PBEsol gives a 4-atom Zn cluster on bare β-Si3N4(0001) (lowest form found, unreacted with the surface) (remark: the same calculation in r2SCAN+rVV10 missed its lab check; the intact adatom is only metastable; the surface is metastable, as it has a lower form) a binding energy per atom against isolated adatoms (positive if bound) of 0.24 eV and an energy to detach one atom as an isolated adatom of -0.59 eV.
r²SCAN+rVV10 predicts that the RuAl(110)/wz-ZnO(0001)/RuAl(110) stack in short circuit (idealized single-domain stack with sharp interfaces, film of 8 cation planes, its in-plane lattice imposed on RuAl (CsCl prototype)) (remark: not checked against measurements) has a lower principal strain of the electrode to fit the film (positive if tensile) of -6.2 % and a higher principal strain of the electrode to fit the film (positive if tensile) of -4.3 %.
DD-PBE0 on HSE06 geometries predicts that Al on Hf's site next to Si on Hf's site in monoclinic HfO2 (P21/c) (charge 0, spin 1/2, about C1 symmetry, nucleus: O with 4 Hf at 2.14 to 2.32 Å, 2.49 Å from the atom with the most spin) (remark: a lower, rearranged state exists) has an isotropic ¹⁷O hyperfine coupling a of -14.0 MHz, an axial ¹⁷O hyperfine coupling b (A∥ = a + 2b) of -7.17 MHz, a quadrupole coupling eQVzz/h of ¹⁷O of -0.80 MHz and a net spin on the atom (in its Voronoi cell) of 0.040 electrons.
PBEsol predicts that Al diffusion along the coincidence interface of Cu(111) with bcc Ta(110) (coincidence lattice with 14:10 surface cells, θ = 10.2°, ε(Ta) = 3.1%, -2.7%) (remark: the same calculation in r2SCAN missed its lab check; an idealized interface; may depend on the cell's width) has an activation energy including any defect formation (along [-101]) of 1.62 eV, an activation energy including any defect formation (along [1-21]) of 1.62 eV, an activation energy in the easiest direction minus the bulk's of -0.36 eV and an activation energy in the easiest direction minus the bulk's, plus the segregation energy of -0.40 eV.
RPBE on r²SCAN+rVV10 geometries gives a shorted capacitor of polar (Pca21) Hf0.5Zr0.5O2 (001) on Ti-ended TiN(111) and under Au(111) (8 cation planes thick, ordered alloy, rock-salt TiN and fcc Au strained to fit the film, abrupt single-domain model, polarization counted from cubic fluorite, at the bottom electrode) (remark: the same calculation in r2SCAN+rVV10 missed its lab check; an electrode reconstructed; includes any change in the interface's bonding) a change in the electron barrier on polarization switching (pointing away from the electrode minus toward it) of 0.83 eV.
r²SCAN+rVV10 gives (1-102)-oriented α-phase Al2O3 (initially adsorbate-free) with 2 F substituted per O removed, at 8.2 O removed per nm² (periodic surface cell, 1.22 nm² in area) (remark: a rebuilt layer, which a real surface needn't reach; from a provisional projection) a mean F-Al ICOHP (added F bonded to 2 Al) of -5.15 eV and a mean F-Al bond order ICOBI (added F bonded to 2 Al) of 0.38.
RPBE//rev-vdW-DF2 gives the reaction TaHCp2* → TaCp2* + H* on N-terminated ε-TaN(10-11) (remark: this method puts whole depositions too far uphill; an adsorbate's ring lies on the surface, and has nearly left its metal) a reaction energy (each species adsorbed separately) of -0.61 eV.
r²SCAN+rVV10 predicts that the band of the umbrella of CH3 bonded to N (6 modes per cell) at the reacting site after the step O-SiMe3* + Sn(NMe2)4 → O-Sn(NMe2)3* + SiMe3(NMe2) (earlier: SiMe3(NMe2) binds at O-H and loses NMe2 as HNMe2) on OH-terminated α-cristobalite SiO2(101) with 4.9 single Si-OH groups per nm² (computational cell 1.6 nm² in area) (remark: not checked against measurements; the product may have lower forms) has an infrared intensity (per cell, field normal to the surface) of 2.5 km/mol.